the gas-phase ion-pair formation e⁻ + Mo(O)EtCl → MoEtCl⁺ + O⁻ + e⁻ was studied in r2SCAN-D4//ωB97X-D3(BJ) (remark: not checked against measurements; a ground state's spin is unsure), where its thermochemical threshold at 0 K equals 12.43 eV.
the gas-phase reaction BeCl2 → BeCl + Cl was studied in a collision-limit estimate on ωB97M(2)//PBE0-D3(BJ) (remark: not checked against measurements), where its log10(k∞,max/s⁻¹) at 200 °C equals -41.8, its log10(k∞,max/s⁻¹) at 300 °C equals -31.6 and its log10(k∞,max/s⁻¹) at 400 °C equals -24.5.
the removal of NH3 from gaseous GeCl4(NH3) to leave GeCl4 was studied in PBE0-D3(BJ)//ωB97X-D3(BJ) (remark: not checked against measurements), where its dissociation energy at 0 K equals 0.16 eV.
CH2CH(ads) → C2H2(ads) + H(ads) on TiSi(210) (Si termination, b < c < a setting) was studied in rev-vdW-DF2 (remark: not checked against measurements), where its reaction energy for separately adsorbed reactants and products equals 0.01 eV.
Within r2SCAN on HSE06 geometries, a vacancy of O in alpha-quartz SiO2 in P3221 (charge +1, spin 1/2, about C1 symmetry, nucleus: Si with 4 O at 1.58 to 1.82 Å, part of the defect, 4.45 Å from the atom with the most spin) (remark: this charge is never the stable one; the isotropic part lacks core polarization) is found to have an isotropic hyperfine interaction with the ²⁹Si nucleus of -0.01 MHz and a ²⁹Si dipolar hyperfine coupling T (A∥ = a_iso + 2T) of -0.29 MHz.
Within r2SCAN+rVV10 with PBEsol's Born charges and ε∞, TiO2:Mg,W (rutile, 1 Mg_Ti + 1 W_Ti in 8 f.u.) (lowest arrangement found, stress-free, space group P1, the ideal rutile cell's axes a ≤ b, single domain at 0 K and fixed strain) (remark: this method missed its lab check; the cell is polar, so this may be a frozen ferroelectric's response; undoped rutile TiO2 comes out much too soft) is found to have a lowest principal static dielectric constant of 76.6, a second-largest principal static dielectric constant of 89.5 and a highest principal value of the static permittivity tensor of 103.
Al-doped rutile TiO2 with 2 Al replacing Ti and 1 O vacancy per 8 formula units (lowest arrangement found, (101) film at +1% biaxial strain, space group P1, the ideal rutile cell's axes, single domain at 0 K and fixed strain) was studied in GGA-PBEsol (remark: the same calculation in r2SCAN+rVV10 missed its lab check; undoped rutile TiO2 comes out much too soft), where its relative permittivity normal to the film between −1 and +1 MV/cm equals 68.1, its electric-field-induced polarisation at 1 MV/cm along the stiffer of the two film-normal directions equals 5.73 μC/cm2 and its stored energy density at an out-of-plane field of 1 MV/cm in the stiffer direction equals 2.80 J/cm³.
Within transition-state theory on optB88-vdW//r2SCAN+rVV10, the reaction O-H* + butanal → O-(butanal·H)* on amorphous Al2O3 with 7.2×10¹⁴ OH/cm² (1.11 nm² cell, gas at 10 Pa) (remark: r2SCAN+rVV10 missed its lab check on sticking probabilities; includes a surface proton's move; one patch of a glass that a learned potential made; other bonds change too; the slab has a lower form; with estimated vibrations) is found to have a decadic logarithm of the rate coefficient in s⁻¹ for reaction out of the adsorbed state at 250 °C of 2.5.
Within transition-state theory on r2SCAN+rVV10, the reaction Ru(tmm)(CO)3 → Ru(CO)3* + tmm* (Ru(tmm)(CO)3 = tricarbonyl(trimethylenemethane)ruthenium) at a full inhibitor layer of 1-hexyne (bound by BuCCH → C6H9* + ½ H2; 6.1 per nm²) on Cu (111), bare (1.48 nm² cell, gas at 10 Pa) (remark: not checked against measurements; from a constrained structure, not a true saddle; the inhibitors move aside, over an unknown barrier; with estimated vibrations) is found to have a log10(A / s⁻¹) for the reaction from the adsorbed state at 250 °C of 13.3 and a decadic logarithm of the rate coefficient in s⁻¹ for reaction out of the adsorbed state at 250 °C of -26.1.
Gd-doped polar orthorhombic HfO2 (Pca2₁) with Gd on 6.25% of cation sites and charge-compensating vacancies on 1.56% of O sites ((111) film at -3% biaxial strain, one quasi-random Hf30Gd2O63 cell, single domain, axis 1 the long one and 3 along the polarization as counted from fluorite) was studied in r2SCAN+rVV10 (remark: not checked against measurements), where its C44 equals 93 GPa, its C55 equals 90 GPa and its C66 equals 132 GPa.
Within r2SCAN+rVV10, tetragonal (P42/nmc) HfO2 with Y on 6.25% of the cation sites and compensating vacancies on 1.56% of the O sites (clamped to the polar phase's (001) plane at -2% biaxial strain, in its own lowest orientation, one quasi-random Hf30Y2O63 cell) (remark: not checked against measurements) is found to have a theoretical electronic band gap (counting any defect levels) of 4.84 eV.
the product complex of the gas-phase protolysis Ni(CH2CHCH2)Cp + HCl → Ni(CH2CHCH2)Cl + CpH (singlet) was studied in ωB97X-D3(BJ), where its H–C separation for the bond created by the reaction equals 1.10 angstrom and its Mayer bond order (MBO) of the H–C bond created during the reaction equals 0.91.
Within r2SCAN+rVV10, the reaction C6H15OSi* + H* → C6H16OSi at a full inhibitor layer of butyl(dimethylamino)dimethylsilane (bound by SiMe2(nBu)(NMe2) + H* → SiC6H15* + C2H7N; 2.5 per nm²) on amorphous HfO2 with 6.7×10¹⁴ OH/cm² (1.19 nm² cell) (remark: this method missed its lab check on layers' densities and losses; one patch of a glass that a learned potential made; other bonds change too) is found to have an energy of reaction to the separated products of 1.75 eV and a ΔE_des (gaseous product) of 1.48 eV.
HCOO/Mo(110) with 1.7 preadsorbed C6H5C2H5 per nm² (1.75 nm² cell, PhEt: ethylbenzene) was studied in RPBE//rev-vdW-DF2 (remark: the same calculation in rev-vdW-DF2 missed its lab check on clean surfaces; the search may have missed a lower arrangement of the layer), where its energy of formation from H2O(g), CH4(g) and H2(g) equals 1.09 eV.
Within r2SCAN+rVV10, anatase-phase TiO2 doped with 3 Ti-site and 1 interstitial Ga per 12-formula-unit cell (lowest arrangement found, stress-free, space group P1) (remark: not checked against measurements) is found to have a CN_eff(Ga) of 5.6 and a maximum oxygen offset with respect to its site in the ideal structure of 0.32 angstrom.
The reaction [C6H6N]* + Ru(tmm)(CO)3 → [C6H6N]Ru(tmm)(CO)2* + CO (Ru(tmm)(CO)3 = tricarbonyl(trimethylenemethane)ruthenium) at a full inhibitor layer of aniline (bound by aniline + OH* → C6H6N* + H2O; 2.3 per nm²) on hydroxylated monoclinic ZrO2(-111), with 4.5 bridging OH per nm² (1.33 nm² cell, gas at 10 Pa) was studied in transition-state theory on HSE06-D3(BJ)//r2SCAN+rVV10 (remark: not checked against measurements; an unconfirmed saddle; the separated products may be too high; with estimated vibrations), where its lg(r_net / s⁻¹) per site, competing pathways excluded, T = 150 °C equals -13.6, its lg(r_net / s⁻¹) per site, competing pathways excluded, T = 250 °C equals -11.1 and its lg(r_net / s⁻¹) per site, competing pathways excluded, T = 350 °C equals -9.4.
Within r²SCAN, an O atom (neighbours Zn at 2.04 Å (which has 5 O), In at 2.06 Å (5 O), Zn at 2.15 Å (5 O), In at 2.21 Å (5 O); 2.55 Å from the defect) at interstitial H (charge -1; as H on metal; nearest metals In at 1.8 Å, Zn at 1.9 Å, In at 2.5 Å, In at 2.8 Å and Zn at 2.8 Å) in amorphous In-Zn oxide (In:Zn = 1:1) (remark: not checked against measurements; a learned potential made the glass; usually not the lowest form at this charge; without the cell's charged background, about 0.2 eV higher per unit of positive charge; with the core hole its sign may differ) is found to have a ΔE_B(O 1s, initial state) with respect to the pristine-film O average of -0.95 eV and an O 1s binding energy shift without final-state effects, relative to the same atom in the absence of the defect of -0.41 eV.
Within harmonic transition-state theory on optB88-vdW//rev-vdW-DF2, the reaction CCHCC(C)O* → CCHC* + CCO* on Ir(211) (remark: the same calculation in rev-vdW-DF2 missed its lab check on barriers) is found to have a base-10 logarithm of the forward reaction rate constant in s⁻¹ at 200 °C of 4.0, a base-10 logarithm of the forward reaction rate constant in s⁻¹ at 300 °C of 5.7, a base-10 logarithm of the forward reaction rate constant in s⁻¹ at 400 °C of 6.9 and a 300 °C reverse rate constant per site at unit coverages, log10(k/s⁻¹) of 2.6.
The reaction N-H* + SiH2Cl2 → N-SiH2Cl* + HCl (first ligand exchange) on Si(100)-(2×1), with one NH2 and one H on each dimer, and every NH2 on the same side of the row (1.18 nm² cell) was studied in RPBE//r2SCAN+rVV10 (remark: r2SCAN+rVV10 missed its lab check on barriers; a barrierless path may exist; a lower path may exist; the saddle covers only part of the step), where its activation barrier from an intermediate equals 0.08 eV, its saddle-point energy relative to the separated reactants equals 0.76 eV and its energetic span of the reaction path, desorption included (largest rise from any state to a later one) equals 0.76 eV.
the gas-phase dissociative electron attachment e⁻ + Se(NCO)2 → Se(NCO) + NCO⁻ was studied in B2GP-PLYP-D3(BJ)//ωB97X-D3(BJ) (remark: not checked against measurements), where its thermochemical threshold at 0 K equals -1.05 eV.
Within ωB97M-V/SMD//B3LYP-D4, the third transition state in the aqueous cleavage of the B-O bond of B(OH)2-OPO(OH)2 (a cluster model of borophosphosilicate glass) by OH⁻ (3 further explicit waters, etchant at 1 mol/L, associative path; at this point: B-O breaks) is found to have a Wiberg bond index (WBI) for the B-O bond to the departing group of 0.32, a net atomic charge of the boron centre from intrinsic atomic orbitals of 0.91 e and an IAO partial charge of the leaving oxygen atom of -1.01 e.
Within HSE, the Au adatom defect in free-standing monolayer WSe2 (2H phase) is found to have a charge state with the lowest formation energy at midgap E_F of 0.00 e, a stable charge state, max. of 1 e and a lowest stable charge state of -1 e.
The positive Frank partial dislocation in InAs in F-43m (Burgers vector 1/3⟨111⟩, line along ⟨110⟩, fault plane (111), lowest core structure found, dipole array with cores 22 Å apart) was studied in r²SCAN (remark: not checked against measurements; the cell has little or no gap, so it may not be converged), where its lower end of the bond-angle range at the In core equals 81 ° and its largest bond angle in the In core equals 139 °.
A Si atom (bonded to 1 H at 1.48 Å and 4 O at 1.69 to 1.79 Å; bonded to the added H; 4.3 Å into the amorphous SiO2 from the interface) at interstitial H (charge -1; 5.2 Å into the amorphous SiO2 from the interface) in a stack of m-HfO2(001)/a-SiO2 heterostructure was studied in r2SCAN ΔSCF on HSE06 geometries (remark: atoms' shifts narrowly missed their lab check; one small model of the interface; the frozen core made Si's shifts 12% too large in test molecules), where its Si 2p XPS peak shift toward higher binding energy from the average position inside the amorphous SiO2 before the defect is introduced equals -2.01 eV.